Simulation summary

Co2Pt3Ni (#147), neutral Co-on-Ni antisite defect, 36-atom cell by PBEsol → density of states within about 0.4 eV of the Fermi energy 1.152 states/eV per atom, spin polarization P close to the Fermi level -48.83 %, net spin magnetization integrated over the cell 32.41 μB, highest spin magnetic moment among all atomic sites 1.914 μB
Hf3CN2 (#123) by optB88-vdW → density of states within about 0.4 eV of the Fermi energy 0.250 states/eV per atom
In5Ga3Te8 (#139) by revTPSS → density of states within about 0.4 eV of the Fermi energy 0.409 states/eV per atom
Ag9Ga2Sn (P4/mmm), Pd substituting for Ag (site 2 of 4), 1 in 18 by LAK (remark: doubtful) → density of states within about 0.4 eV of the Fermi energy 0.325 states/eV per atom
VTiCN (#160), neutral N vacancy (next to 3 Ti and 3 V), 32-atom cell by vdW-DF3-opt1 → density of states within about 0.4 eV of the Fermi energy 0.484 states/eV per atom
Sr2Ni5PdSn (Cm) by optB86b-vdW → density of states within about 0.4 eV of the Fermi energy 1.066 states/eV per atom
La2Cu6P3 (#189) by r²SCAN → density of states within about 0.4 eV of the Fermi energy 0.399 states/eV per atom
Hf4Zr3C7 (R3m), neutral Hf vacancy (site 2 of 4), 42-atom cell by HSE06 → density of states within about 0.4 eV of the Fermi energy 0.213 states/eV per atom
SrNiGa3 (#107), neutral B interstitial, 25-atom cell by BEEF-vdW → density of states within about 0.4 eV of the Fermi energy 0.434 states/eV per atom
Ni9GeSb2 (#123) by rMS-RPBEl → density of states within about 0.4 eV of the Fermi energy 0.718 states/eV per atom
Co2AlSi2 (#164), substitutional Li impurity at the Co site, 1 in 12 by r²SCAN → density of states within about 0.4 eV of the Fermi energy 0.268 states/eV per atom
WRh3 (P63/mmc), Ru substituting for W, 1 in 6 by PBEsol → density of states within about 0.4 eV of the Fermi energy 0.873 states/eV per atom